First-principles data

PBEsol predicts that La₄Po₃Te in #221 has an average volume per atom of 34.4 Å³ per atom.
optB88-vdW predicts that a Ca_Lu center in LuO₂ in #12 (1 in 8) has a net spin magnetization integrated over the cell of 1 μ_B and a highest spin moment of any atom of 0.120 μ_B.
PBEsol predicts that VWAsP in Pmn21 has a formation energy of -0.51 eV per atom.
r2SCAN gives MnFe2C in P21/c an electronic density of states near the Fermi level (within about 0.4 eV) of 0.778 states/eV per atom, a spin polarisation of the electronic states near the Fermi level of -10.90 % and a highest spin moment of any atom of 2.246 μ_B.
N12 gives the TlThTe₂Br (0 1 0) surface in #11 (8.9 Å film) an electron affinity of 3.56 eV.
HSE06+D3 gives tellurium disulfide in #5 an average volume per atom of 29.5 Å³ per atom.
r2SCAN predicts that a Va_Ni× center (next to 2 Fe, 8 Ni and 2 Pt) in Ni₅PdPtFe in #47 (32-atom cell, from the pure elements) has a formation energy E_f of 1.77 eV.
MACE-MPA-0 (machine-learned potential) predicts that Ti5TaCo6 in Cmmm has a bulk modulus of 166 GPa.
HSE06 gives the NiCoZrHf (1 1 0) surface in #38 (5.0 Å film) (remark: doubtful: it includes the strain energy of another functional's geometry) a surface energy σ of 1.88 J/m².
MACE-MPA-0 (machine-learned potential) predicts that a Va_Pt× center (next to 3 Co, 7 Ni and 2 Pt) in Ni₄Pt₃Co₂ in #12 (36-atom cell, from the pure elements) has a formation energy E_f of 1.90 eV.
PET-OMAD-S (machine-learned potential) predicts that a Va_Ta× center (site 4 of 4) in RuTa₁₅ in #221 (32-atom cell, Ru-rich) has a formation energy E_f of 3.08 eV.
LDA predicts that W2B in I4/mcm has an electronic density of states near the Fermi level (within about 0.4 eV) of 0.544 states/eV per atom.
HISS predicts that a slab model of the (110) surface of Ni₃Sc₂Y (about 9 Å thick) has a calculated electronic band gap of 0.00 eV.
mBEEF predicts that a Mg_Ag center in FeAgRb₂F₆ in #225 (1 in 4) (remark: not the ground state) has a highest spin moment of any atom of 4.233 μ_B.
r2SCAN+rVV10 predicts that a Va_O× center (next to 2 Fe) in Cu₄FeLa₄BaO₁₃ in #83 (46-atom cell) has an electronic density of states near the Fermi level (within about 0.4 eV) of 0.178 states/eV per atom, a spin polarisation of the electronic states near the Fermi level of -21.85 % and a highest spin moment of any atom of 3.444 μ_B.
r2SCAN predicts that ordered Ta₀.₃₇₅Nb₀.₆₂₅ in #123 has a lattice constant a of 3.302 angstrom, a unit-cell edge length c of 13.22 angstrom, a D_calc of 11.61 g/cm3, a mean nearest-neighbour distance of 2.854 angstrom and a min. internuclear distance of 2.847 angstrom.